Simulation summary

[DFT-LDA] w-AlN with 6.25% O on the anion sublattice and 2.08% compensating vacancies on the cation sublattice, (0001) film at -3% biaxial strain, Al47N45O3 cell, lowest unconstrained path found for polarization reversal in 48 formula units (remark: not checked against measurements): energy barrier for polarization reversal = 99.5 meV per formula unit
[GGA-PBEsol] polar o-Hf0.5Zr0.5O2 co-doped with cation-site Al (6.25%) and anion-site Cl (3.12%), stress-free, one quasi-random Hf15Zr15Al2O62Cl2 cell, uniform polarization reversal with the polar and spacer layers swapping roles (remark: not checked against measurements): energy barrier for polarization reversal = 38.4 meV per formula unit, total energy change on polarization reversal with the dopant configuration frozen = 29.7 meV per formula unit, spontaneous polarization P_s (half the switched charge along c) = 37.2 μC/cm²
[HSE06 on r2SCAN+rVV10 geometries] polar orthorhombic (Pca21) Hf0.5Zr0.5O2 with Zn on 3.12% of the cation sites and W on 3.12% of the cation sites, stress-free, one quasi-random Hf15Zr15ZnWO64 cell, lowest unconstrained path found for polarization reversal in 32 formula units (remark: not checked against measurements): energy barrier for polarization reversal = 35.8 meV per formula unit
[DFT-LDA] wurtzite AlN alloyed with Mg and W at 12.5% and 4.17% of the cation sites, respectively, stress-free, one quasi-random Al40Mg6W2N48 cell, lowest unconstrained path found for polarization reversal in 48 formula units (remark: not checked against measurements): energy barrier for polarization reversal = 75.0 meV per formula unit